1. monoclinic ZrO2 in P21/c, Au on Zr's site, charge -3, atom: O with 2 Zr at 2.00 to 2.22 Å, 1 Au at 2.01 Å and 1 O at 2.45 Å, 2.0 Å from the defect: r2SCAN ΔSCF (remark: such values missed their lab check) ΔE_B(O 1s) relative to the same site in the perfect lattice -0.47 eV, O 1s core-level binding energy shift relative to the average over O sites in the perfect crystal -0.69 eV, initial-state contribution to the O 1s core-level shift relative to the same site in the perfect crystal -0.25 eV, final-state relaxation contribution to the O 1s BE shift from the perfect-lattice value at the same site -0.22 eV
2. a-Si2N2O carrying 1.7 NH2, 3.4 OH and 3.4 NH groups per square nanometre, O atom (in C2HF3O2; bonded to C, and to Si of the surface) of reacted CF3COOH (inserted into a surface Si-N bond), adsorption density 0.85 nm⁻²: r2SCAN ΔSCF on r2SCAN+rVV10 geometries (remark: not checked against measurements; one small patch, and a learned potential made the glass; the surface is metastable, as it has a lower form; other products may be lower) O 1s core-level shift (CLS) from the line of O bound to C in gas-phase CF3COOH -1.93 eV, initial-state contribution to the oxygen 1s chemical shift from oxygen bonded to carbon in CF3COOH vapour -0.31 eV, core-hole screening part of the O 1s CLS relative to O bonded to C in an isolated CF3COOH molecule -1.62 eV
3. amorphous mixed oxide of indium, gallium and zinc in the atomic proportions 2:1:2, O atom (of a hydroxyl; neighbours Zn at 2.03 Å (which has 4 O), In at 2.15 Å (6 O), In at 2.29 Å (6 O); H at 1.011 Å; 1.01 Å from the defect) at interstitial H (charge +1; as a hydroxyl; nearest metals In at 2.6 Å, Zn at 2.7 Å, In at 2.7 Å, Ga at 2.7 Å and In at 3.0 Å): r2SCAN ΔSCF (remark: a learned potential made the glass; without the cell's charged background, about 0.2 eV higher per unit of positive charge) E_B(O 1s) − ⟨E_B(O 1s, defect-free film)⟩ 1.24 eV
4. amorphous HfO2 on monolayer WSe2, O atom (bonded to 3 Hf at 2.08 to 2.21 Å; 3.9 Å from the defect's centre; 2.8 Å into the amorphous HfO2 from the interface) at an O vacancy (charge 0; 1.5 Å into the amorphous HfO2 from the interface) in a stack: PBEsol ΔSCF on HSE06+D3(BJ) geometries (remark: atoms' shifts narrowly missed their lab check; one small model of the interface) XPS binding-energy shift of O 1s from the same atom's defect-free value -0.09 eV, O 1s core-level shift in the initial-state approximation, with respect to the same atom in the absence of the defect -0.12 eV, core-hole screening contribution to the O 1s shift with respect to the same atom in the absence of the defect 0.03 eV